Q: What does r2SCAN give for monoclinic magnesium palladium telluride MgPdTe (space group C2, #5)?
A: The Bader partial charge averaged over Mg sites is 1.62 e, the Bader partial charge averaged over Pd sites is -0.79 e and the Bader partial charge averaged over Te sites is -0.83 e.

Task: estimate the r2SCAN+U+rVV10 result for CuCd3Cl8 (space group C2/m).
Answer: Bader partial charge averaged over Cu sites 1.05 e, Bader partial charge averaged over Cd sites 1.21 e and Bader partial charge averaged over Cl sites -0.59 e